Simulation summary

With r2SCAN+rVV10, we obtain for RaAc2MnS5 (I4/mcm) a formation energy of -2.24 eV per atom.
Calculations on CsCaPmCl6 (P-31c) with r2SCAN+rVV10 shifted to the HSE06 gap yield a refractive index at 589 nm (across c) of 1.64 and a refractive index at 589 nm (along c) of 1.63.
With r2SCAN+U, we obtain for Zn2CrV3O8 (R-3) an elastic constant (C15) of 0.6 GPa.
Calculations on LaYIn6 (P-6m2) with r2SCAN yield a volume of 25.9 Å³ per atom.
Calculations on Y3Ag3Ge2Si (P-62m) with r2SCAN yield an electrons per atom (filled shells, Ge 4p) of 3.3, a band centre from the Fermi level (filled shells, Ge 4p) of -2.51 eV, an electrons per atom (filled shells, Si 3p) of 3.4 and a band centre from the Fermi level (filled shells, Si 3p) of -2.78 eV.
Calculations on Ni2Ru4Pt3 (C2/m) with r2SCAN yield a states at Fermi level with spin-orbit coupling of 0.88 per eV per atom and a cohesive energy with spin-orbit coupling of 5.42 eV/atom.
Calculations on BaAgF4 (C2/c) with HSE06 yield a sizes of the largest moments within atomic spheres (Ag) of 0.59 μB and a sizes of the largest moments within atomic spheres (F) of 0.11 μB.
Calculations on Ba4Pd2O (I4/mmm) with r2SCAN yield a resistivity times mean free path along worst axis of 41.2 ×10⁻¹⁶ Ω m².